r2SCAN gives the (100) surface of NaLi4Mg4Zn5BeAl5Te20 (I-4) a surface energy of 0.46 J/m².

r2SCAN gives the (211) surface of Ba3SrTi4O12 (I4mm) a surface energy of 1.03 J/m².